Calculations on an ordered monolayer of the sulfonic acid C18H38O3S (R-SO3H → RSO3* + ½ H2, R = octadecyl) on Ru(0001) (clean surface) (packing density 4.54 molecules/nm², 2 per supercell) with r2SCAN+rVV10 on rev-vdW-DF2 geometries (remark: not checked against measurements) yield a reaction energy per molecule relative to the uncoated surface and gas-phase molecules (negative = favorable) of -3.66 eV and a bare-substrate work function of 5.16 eV.

Calculations on an ordered monolayer of the thiol C2H6S (R-SH → RS* + ½ H2, R = ethyl) on bare Cu(111) (5.21 molecules per nm², 2 per cell) with BEEF-vdW on rev-vdW-DF2 geometries (remark: not checked against measurements; without the metal adatoms that real thiolates bind) yield a reaction energy per molecule relative to the uncoated surface and gas-phase molecules (negative = favorable) of -0.77 eV.

With BEEF-vdW on rev-vdW-DF2 geometries, we obtain for an ordered monolayer of the alcohol C12H26O (R-OH → RO* + H*, R = dodecyl, H* on a surface anion) on bare (-111)-oriented monoclinic ZrO2 surface (packing density 4.51 molecules/nm², 2 per supercell) (remark: not checked against measurements; protons moved, so the layer isn't quite the equation's product) a reaction energy per molecule relative to the uncoated surface and gas-phase molecules (negative = favorable) of -1.51 eV.

With r2SCAN+rVV10 on rev-vdW-DF2 geometries, we obtain for an ordered monolayer of the carboxylic acid C11H5F17O2 (R-COOH → RCOO* + ½ H2, R = 1H,1H,2H,2H-perfluorodecyl) on bare Mo(110) (2.38 molecules per nm², 1 per cell) (remark: not checked against measurements; a carboxylate has bent over, and binds through its carbon too) a reaction energy per molecule relative to the uncoated surface and gas-phase molecules (negative = favorable) of -3.25 eV.

With optB88-vdW on rev-vdW-DF2 geometries, we obtain for an ordered monolayer of the alkyne C6H10 (R-C≡CH → RCC* + ½ H2, R = butyl) on bare (100) surface of TiN (packing density 3.2 molecules/nm², 2 per supercell) (remark: not checked against measurements) a reaction energy per molecule relative to the uncoated surface and gas-phase molecules (negative = favorable) of -0.91 eV.

Calculations on an ordered monolayer of C6H6O (R-OH → RO* + H*, R = phenyl, H* on a surface anion) on bare Cu2O(111) (3.23 molecules per nm², 1 per cell) with optB88-vdW on rev-vdW-DF2 geometries (remark: not checked against measurements; a non-stoichiometric surface may be more stable; includes a rearrangement of the surface) yield a reaction energy per molecule relative to the uncoated surface and gas-phase molecules (negative = favorable) of -1.55 eV.

Calculations on an ordered monolayer of the silanetriol C6H8O3Si (O-H* + R-Si(OH)3 → O-Si(OH)2R* + H2O, R = phenyl) on hydroxyl-terminated α-Al2O3(0001) (bridging OH, 15.3 nm⁻²) (packing density 5.11 molecules/nm², 2 per supercell) with r2SCAN+rVV10 on rev-vdW-DF2 geometries (remark: not checked against measurements; the silanes aren't cross-linked) yield a reaction energy per molecule relative to the uncoated surface and gas-phase molecules (negative = favorable) of 0.28 eV.

With BEEF-vdW on rev-vdW-DF2 geometries, we obtain for an ordered monolayer of the phosphonic acid C18H39O3P (R-PO(OH)2 → RPO3H* + ½ H2, R = octadecyl) on bare Au(111) (3.43 molecules per nm², 1 per cell) (remark: not checked against measurements; without the herringbone reconstruction) a reaction energy per molecule relative to the uncoated surface and gas-phase molecules (negative = favorable) of -1.24 eV and a bare-substrate work function of 5.34 eV.

Calculations on an ordered monolayer of the carboxylic acid C9H18O2 (R-COOH → RCOO* + H*, R = octyl, H* on a surface anion) on pristine anatase TiO2(101) (packing density 3.45 molecules/nm², 2 per supercell) with r2SCAN+rVV10 on rev-vdW-DF2 geometries (remark: not checked against measurements; protons moved, so the layer isn't quite the equation's product) yield a reaction energy per molecule relative to the uncoated surface and gas-phase molecules (negative = favorable) of -1.98 eV.

With BEEF-vdW on rev-vdW-DF2 geometries, we obtain for an ordered monolayer of the phosphonic acid C12H11O3P (R-PO(OH)2 → RPO3H* + H*, R = biphenyl-4-yl, H* on a surface anion) on bare (001)-oriented monoclinic HfO2 surface (packing density 3.79 molecules/nm², 2 per supercell) (remark: not checked against measurements; includes a rearrangement of the surface) a reaction energy per molecule relative to the uncoated surface and gas-phase molecules (negative = favorable) of -3.03 eV.

Calculations on an ordered monolayer of the sulfonic acid C18H38O3S (R-SO3H → RSO3* + ½ H2, R = octadecyl) on Co(0001) (clean surface) (packing density 3.17 molecules/nm², 1 per supercell) with rev-vdW-DF2 (remark: not checked against measurements) yield a reaction energy per molecule relative to the uncoated surface and gas-phase molecules (negative = favorable) of -2.69 eV, a SAM formation energy per area vs the unfunctionalized surface and gas-phase precursor (favorable when negative) of -8.5 eV/nm² and a bare-substrate work function of 5.22 eV.

With BEEF-vdW on rev-vdW-DF2 geometries, we obtain for an ordered monolayer of the alkene C13H26 (Si-H* + R-CH=CH2 → Si-CH2CH2R*, R = undecyl) on Si(111) with every atop Si site capped by one H atom (packing density 3.91 molecules/nm², 2 per supercell) (remark: not checked against measurements) a reaction energy per molecule relative to the uncoated surface and gas-phase molecules (negative = favorable) of -1.67 eV.